First-principles data

Compound  Symmetry  Case  Theory  Remark  Result  experimental value
tetragonal Ce₂Co₂PbGeH₂  P4mm  -  SevenNet-l3i5 (machine-learned potential)  -  atomic volume 16 Å^3/atom  -
cubic intermetallic MgNbCu₄  F4̄3m  -  MS0  -  atomic volume 13 Å^3/atom  -
rhombohedral hafnium niobium tungsten carbide (Hf₂Nb₂WC₅)  R3m  biaxial ε∥ = +1.6%, (0001) plane  r2SCAN meta-GGA  -  a-axis length 3.245 Å; c 38.67 Å; D_calc 11.11 g cm⁻³; avg. NN distance rNN 2.262 Å; shortest C–X distance (X in the first shell) 2.221 Å; longest C bond length in the first coordination shell 2.316 Å  -
triclinic ordered Sr₅N₂Se₀.₅S₁.₅  P1  -3% biaxial strain in (010), no Poisson relaxation  AM05  -  effective mass of electrons 0.29 m₀  -
trigonal yttrium lutetium aluminum oxide (YLuAl₂O₆)  P3̄m1  -  PBE0-1/3  -  theoretical E_gap 6.8 eV  -
trigonal intermetallic Rh₃Zn₂Bi  P3̄m1  -  r2SCAN meta-GGA  -  near-Fermi-level density of states (DOS, window half-width ≈ 0.2 eV) 0.492 states/eV per atom  -
tetragonal intermetallic CaPdCuGa₂  I4̄m2  -  PET-OMAD-S (machine-learned potential)  without LO-TO splitting  ω_max(Γ) 226 cm-1  -
hexagonal chromium cobalt germanide (CrCoGe)  P6₃/mmc  -  DFT-LDA  -  total magnetic moment per atom 0.6 μB/atom  -
B-tantalum pentoxide  -  biaxial ε∥ = +2%, (100) plane  BEEF-vdW  -  theoretical E_gap 3.2 eV  unstrained Ta2O5 (phase not stated): band gap = 3.9 eV
orthorhombic intermetallic Nb₂MnIr₃  Cmmm  magnetic ordering: 120° spiral  DFT (PBEsol)  -  atomic volume 15 Å^3/atom  -
cubic vanadium germanide (V₇Ge)  Pm3̄  -  DFT (PBEsol)  -  atomic volume 13 Å^3/atom  -
LaTa2Fe3  P4/mmm  no spin  r2SCAN meta-GGA  doubtful: it includes the strain energy of another functional's geometry  E − EFM (reference started ferromagnetic) 40.99 meV per Fe atom  -
trigonal CdZn₅S₅Se  P3m1  -  vdW-DF3-opt2  -  effective mass of electrons 0.14 m₀  -
orthorhombic VAsSiO  Pmma  using the CrAsSiO cell parameters  PBEsol+SOC  -  total magnetic moment per atom 0.3 μB/atom  -
Lu2Pt5Si2  P4/mmm  -  PET-OMat-S (machine-learned potential)  without LO-TO splitting  ω_max(Γ) 490 cm-1  -
monoclinic intermetallic WCo₄Au₄  Cm  using the WCo₄Rh₄ cell parameters  DFT (PBEsol)  -  near-Fermi-level density of states (DOS, window half-width ≈ 0.2 eV) 0.852 states/eV per atom; near-EF spin polarization -56.57 %; largest local spin magnetic moment μ_spin 1.039 Bohr magnetons  -
orthorhombic titanium vanadium carbide (TiV₂C₂)  Immm  -  PET-MAD-S 1.6 (machine-learned potential)  -  frequency of the lowest Γ-point optical mode (negative values denote imaginary frequencies) 196.3 cm-1  -
trigonal intermetallic RuNiAl  P3m1  -  DFT-LDA  -  atomic volume 13 Å^3/atom  -
monoclinic CsHP₂MoO₉  P2₁/c  -  DFT (PBEsol)  -  formation energy per atom -2.1 eV per atom  -
monoclinic lanthanum tin germanide (La₃Sn₄Ge₂)  C2/m  using the La₃Al₄Ge₂ cell parameters  HSE06 hybrid DFT  -  theoretical E_gap 0.0 eV  -
tetragonal intermetallic CoPt₆Ni  P4/mmm  -  r2SCAN meta-GGA  -  near-Fermi-level density of states (DOS, window half-width ≈ 0.2 eV) 1.077 states/eV per atom; near-EF spin polarization -30.16 %; largest local spin magnetic moment μ_spin 2.290 Bohr magnetons; M_orb for the most magnetic atomic species 0.052 Bohr magnetons  -
tetragonal intermetallic Ta₄Ni  I4/m  -  DFT (PBEsol)  -  elastic stiffness coefficient c33 270.6 GPa; elastic stiffness coefficient c44 57.69 GPa; Poisson's ratio (Hill) 0.390; isotropic aggregate VP 4.160 km/s; transverse acoustic velocity vT in polycrystalline form 1.767 km/s; θD from elastic constants 234.2 K  -
monoclinic Al₃AsS₃  Cm  -  G0W0+BSE  -  optical transition energy (median) 6.248 eV  -
SnHg3STe3  P3m1  -  r2SCAN meta-GGA  -  theoretical E_gap 0.0 eV  -
Hf2SnSSe5  P3m1  +2% biaxial strain in the (0001) plane  HSE06+D3  -  theoretical E_gap 1.3 eV  -
triclinic ordered CuZn₀.₅Cd₀.₅GaS₃  P1  biaxial ε∥ = +1.2%, (001) plane  HSE06 hybrid DFT  -  longest Cd bond length in the first coordination shell 2.610 Å; strain along the (001) plane normal -0.765 %  -
cubic rhodium copper germanide (Rh₂CuGe)  Fm3̄m  -  vdW-DF3-opt2  -  atomic volume 13 Å^3/atom  -
YbBr2  Pnnm  -  r2SCAN meta-GGA  -  θD from elastic constants 161.4 K  -
orthorhombic Li₂HgSiS₂Se₂  Ama2  -  DFT (PBEsol)  -  effective mass of electrons 0.17 m₀  -
cubic RaSrCaFeO₆  F4̄3m  -  SCAN  -  near-Fermi-level density of states (DOS, window half-width ≈ 0.2 eV) 0.410 states/eV per atom; near-EF spin polarization -99.98 %; largest local spin magnetic moment μ_spin 2.307 Bohr magnetons  -
rhombohedral calcium ruthenium lead oxide (CaRuPb₂O₆)  R3̄  [11̄00] axis strained uniaxially by +1.5%  HSE06 hybrid DFT  -  total magnetic moment per atom 0.2 μB/atom  -
trigonal Cd₃SiS₂F₆  P3̄m1  -  r2SCAN+D3(BJ)  -  harmonic average of the effective mass of holes over crystal directions 1.167 m₀  -